Simulation summary

TiSi (Pnma), P on Si's site near Si on Ti's site
functional: PBEsol
remark: not checked against measurements
formation energy relative to that of off-center P on Ti's site: -0.18 eV